Q: What does r²SCAN give for BaSr2Ga (Cmcm)?
A: The nearest neighbours (Sr–Ga) is 3.23 Å and the nearest neighbours (Ba–Ga) is 3.39 Å.